r2SCAN+rVV10 with HSE06 band edges predicts that the I_Te defect in rhombohedral Sb2Te3 (Wyckoff 6c, CN = 3 (Sb), d_avg = 3.00 Å) (remark: a further charge may be stable; this method missed its lab check) has a maximum stable charge state of 1 e and a q_min (lowest stable charge state) of 0.00 e.